Formula	Symmetry	System	Theory	Remark	Formation energy per atom [eV/atom]
silver aluminum selenide (AgAlSe₂)	Amm2	-	LDA	doubtful: it includes the strain energy of another functional's geometry	-0.42
Sc4AgZn2Al	C2	-	PBEsol	-	-0.38
Ni₈Fe₃Mn	Fmmm	-	PBEsol	-	-0.04
Zr₄C	Pm3̄m	-	PET-OMat-S (machine-learned potential)	-	-0.28
SnCaS₂	P4/nmm	relaxed from P21/m	PET-OMat-S (machine-learned potential)	-	-1.28
In₄NP₂Sb	P3m1	-	r2SCAN+rVV10	doubtful: it includes the strain energy of another functional's geometry	-0.06
Cd₄STe₃	R3m	-	HSE06	doubtful: it includes the strain energy of another functional's geometry	-0.59
In3Bi6SbAs2	C2/m	-	HSE06	doubtful: it includes the strain energy of another functional's geometry	0.11
Au₃Mn	Pm3̄m	-	r2SCAN	not the ground state	-0.18
NbPbS₃	Pm3̄m	-	r2SCAN	-	-0.74
CdLa₃O	Pm3̄m	-	r2SCAN	-	-1.45
PdPtGe	P63mc	-	SCAN	doubtful: it includes the strain energy of another functional's geometry	-0.56